{"compound": "SnS:Na (N_Na = 10^18.8 cm⁻³, T_growth = 375 °C, anion share = 1)", "method": "VASP (PBEsol with hybrid band edges)", "decimal logarithm of the hole number density per cubic centimetre": 18.93, "log₁₀(solubility/cm⁻³)": 19.94, "supersaturation of the dopant [eV]": -0.305}
{"compound": "GaAs with 35% GaP, doped with 10^18.3 cm⁻³ Be, grown at 720 °C with anion share 0.75 and 10^−1 bar of hydrogen, annealed at 550 °C", "method": "VASP (PBEsol)", "decimal logarithm of the hole number density per cubic centimetre": 18.25, "acceptor ionization energy [eV]": 0.0268, "log10(compensating charge concentration [cm^-3])": 14.17, "supersaturation of the dopant [eV]": -0.752}
{"compound": "BP:Be (N_Be = 10^20.05 cm⁻³, T_growth = 1100 °C, anion share = 0.5)", "method": "Our DFT code (r2SCAN)", "decimal logarithm of the hole number density per cubic centimetre": 20.05, "acceptor ionization energy [eV]": 0.0727, "log₁₀(solubility/cm⁻³)": 19.13, "supersaturation of the dopant [eV]": 0.500}
{"compound": "gallium-doped 4H-SiC with a doping concentration of 10^17.4 cm⁻³, grown at 1400 °C and anion share 1", "method": "HSE06 defect energies in mass action", "decimal logarithm of the hole number density per cubic centimetre": 15.86, "supersaturation of the dopant [eV]": -0.391}
{"compound": "SnSe, doped with 10^18.44 cm⁻³ Tl, grown at 250 °C with anion share 1", "method": "HSE (33% exact exchange) defect energies in mass action", "decimal logarithm of the hole number density per cubic centimetre": 18.44, "log10(compensating charge concentration [cm^-3])": 12.27}
{"compound": "GaP:Mg (N_Mg = 10^17 cm⁻³, T_growth = 900 °C, anion share = 0)", "method": "VASP (PBEsol)", "decimal logarithm of the hole number density per cubic centimetre": 16.98, "supersaturation of the dopant [eV]": -0.518}
{"compound": "4H-SiC crystal grown in hydrogen (10^−1 bar, 2000 °C, anion share 1) with Al incorporated at 10^20.7 cm⁻³", "method": "VASP (PBEsol with hybrid band edges)", "remark": "hydrogen from H2 or its compound with the anion, whichever gives it the lower chemical potential", "decimal logarithm of the hole number density per cubic centimetre": 18.29, "acceptor ionization energy [eV]": 0.354, "supersaturation of the dopant [eV]": 0.431}
{"compound": "GaSe:Cd (N_Cd = 10^19 cm⁻³, T_growth = 900 °C, anion share = 1)", "method": "VASP (PBEsol with hybrid band edges)", "decimal logarithm of the hole number density per cubic centimetre": 16.82, "acceptor ionization energy [eV]": 0.177, "supersaturation of the dopant [eV]": 0.377}
{"compound": "ZnTe–MgTe mixed crystal with 20% MgTe and Li impurities at a density of 10^15.8 cm⁻³ (growth conditions: 700 °C, anion share 1)", "method": "VASP (PBEsol with hybrid band edges)", "decimal logarithm of the hole number density per cubic centimetre": 16.09, "log10(compensating charge concentration [cm^-3])": 13.9, "supersaturation of the dopant [eV]": -0.952}
{"compound": "Si:Ga (N_Ga = 10^19.71 cm⁻³, T_growth = 1200 °C)", "method": "VASP (PBEsol with hybrid band edges)", "decimal logarithm of the hole number density per cubic centimetre": 19.71, "log10(compensating charge concentration [cm^-3])": 15.25, "supersaturation of the dopant [eV]": -0.185}
{"compound": "WSe2, doped with 10^20.52 cm⁻³ Nb, grown at 800 °C with anion share 1", "method": "VASP (PBEsol with hybrid band edges)", "decimal logarithm of the hole number density per cubic centimetre": 20.52, "acceptor ionization energy [eV]": 0.139, "supersaturation of the dopant [eV]": 0.198}
{"compound": "GaAs:Zn (N_Zn = 10^19.25 cm⁻³, T_growth = 1000 °C, anion share = 0.65)", "method": "VASP (PBEsol with hybrid band edges)", "decimal logarithm of the hole number density per cubic centimetre": 19.25, "acceptor ionization energy [eV]": 0.0223, "log₁₀(solubility/cm⁻³)": 20.52, "supersaturation of the dopant [eV]": -0.601}
{"compound": "(GaP)_(1−x)(GaAs)_x with x = 10% (Be doping 10^19.6 cm⁻³, Te co-doping 10^19.5 cm⁻³, growth temp. 1000 °C, anion share 0.45)", "method": "HSE (33% exact exchange) defect energies in mass action", "decimal logarithm of the hole number density per cubic centimetre": 18.91}
{"compound": "ZnTe:Li (N_Li = 10^17.27 cm⁻³, T_growth = 800 °C, anion share = 1)", "method": "VASP (PBEsol with hybrid band edges)", "decimal logarithm of the hole number density per cubic centimetre": 17.42, "log10(compensating charge concentration [cm^-3])": 15.5, "log₁₀(solubility/cm⁻³)": 20.68, "supersaturation of the dopant [eV]": -0.747}
{"compound": "GaAs with 50% GaSb, doped with 10^18.43 cm⁻³ Mg, grown at 500 °C with anion share 0.06", "method": "VASP (PBEsol)", "decimal logarithm of the hole number density per cubic centimetre": 18.61, "log₁₀(solubility/cm⁻³)": 18.95, "supersaturation of the dopant [eV]": -0.106}
{"compound": "InSe, doped with 10^15.3 cm⁻³ Zn, grown at 370 °C with anion share 1", "method": "HSE06 defect energies in mass action", "decimal logarithm of the hole number density per cubic centimetre": 15.13, "log10(compensating charge concentration [cm^-3])": 12.28, "supersaturation of the dopant [eV]": 0.120}
{"compound": "GaAs, doped with 10^19.18 cm⁻³ Zn, grown at 750 °C with anion share 0.5 and 10^−1 bar of hydrogen, annealed at 450 °C", "method": "VASP (PBEsol)", "decimal logarithm of the hole number density per cubic centimetre": 19.18, "log10(compensating charge concentration [cm^-3])": 13.33, "supersaturation of the dopant [eV]": -0.652}
{"compound": "solid solution of 47 mol% GaAs in InAs, Be-doped at a level of 10^19.2 cm⁻³, grown under hydrogen (10^−1 bar, 500 °C, anion share 0.5) and thermally annealed at 400 °C", "method": "Our DFT code (r2SCAN)", "decimal logarithm of the hole number density per cubic centimetre": 19.20, "log₁₀(solubility/cm⁻³)": 19.71, "supersaturation of the dopant [eV]": -0.167}
{"compound": "solid solution of 40 mol% AlSb in GaSb, Be-doped at a level of 10^18.85 cm⁻³, grown under hydrogen (10^−3 bar, 700 °C, anion share 0.85) and thermally annealed at 350 °C", "method": "Our DFT code (r2SCAN)", "decimal logarithm of the hole number density per cubic centimetre": 18.85, "log10(compensating charge concentration [cm^-3])": 14.39, "log₁₀(solubility/cm⁻³)": 20.45, "supersaturation of the dopant [eV]": -0.682}
{"compound": "CuGaO2 grown at 950 °C (anion share 1, Cu share 1) with Mg at a doping level of 10^20.45 cm⁻³", "method": "Our DFT code (r2SCAN)", "decimal logarithm of the hole number density per cubic centimetre": 19.93, "log₁₀(solubility/cm⁻³)": 21.46, "supersaturation of the dopant [eV]": -0.477}
{"compound": "BP:Be (N_Be = 10^19.6 cm⁻³, T_growth = 1100 °C, anion share = 0)", "method": "HSE (25% exact exchange, 33% in cubic BN) defect energies in mass action", "decimal logarithm of the hole number density per cubic centimetre": 19.58, "supersaturation of the dopant [eV]": 0.364}
{"compound": "BAs, doped with 10^18.95 cm⁻³ Be, grown at 900 °C with anion share 0.25", "method": "Our DFT code (r2SCAN)", "decimal logarithm of the hole number density per cubic centimetre": 18.95, "acceptor ionization energy [eV]": 0.0464, "supersaturation of the dopant [eV]": -0.269}
{"compound": "4H-SiC co-doped with Al (10^20.5 cm⁻³) and Ge (10^19.8 cm⁻³) and grown at 2200 °C with an anion share of 1", "method": "HSE06 defect energies in mass action", "decimal logarithm of the hole number density per cubic centimetre": 19.75, "supersaturation of the dopant [eV]": 0.205}
{"compound": "GaSb with 40% AlSb, doped with 10^19.5 cm⁻³ Zn, grown at 450 °C with anion share 0.5 and 10^−3 bar of hydrogen, annealed at 350 °C", "method": "VASP (PBEsol with hybrid band edges)", "decimal logarithm of the hole number density per cubic centimetre": 19.50, "acceptor ionization energy [eV]": 0.0198, "log₁₀(solubility/cm⁻³)": 19.63, "supersaturation of the dopant [eV]": -0.0437}